DFT results

solid Mo(C4H7)(C5H5)(CO)2 (C4H7 has SMILES C=C([CH2-])C) (molecular crystal, space group P21/c, 4 formula units per primitive cell, hypothetical packing copied from the Cr analogue) was studied in rev-vdW-DF2 (remark: this method missed its lab check on differences between like compounds; this functional's sublimation energies depend on the pseudopotentials), where its sublimation enthalpy at 298 K equals 95.4 kJ/mol. Within PBE0-D4//rev-vdW-DF2, solid Mg(C8H20N2)(hfac)2 (C8H20N2 has SMILES CCN(CC)CCN(C)C) (molecular crystal, space group P21/c, 4 formula units per primitive cell, an ordered model of a disordered crystal) (remark: the same calculation in rev-vdW-DF2 missed its lab check on differences between like compounds) is found to have a sublimation enthalpy at 298 K of 94.0 kJ/mol. Within PBE0-D4//rev-vdW-DF2, solid C15H30N3O6Sb (SMILES CCN(CC)C(=O)[O][Sb]([O]C(=O)N(CC)CC)[O]C(=O)N(CC)CC) (molecular crystal, space group R-3, 2 formula units per primitive cell) (remark: the same calculation in rev-vdW-DF2 missed its lab check on differences between like compounds) is found to have a sublimation enthalpy at 298 K of 155.6 kJ/mol.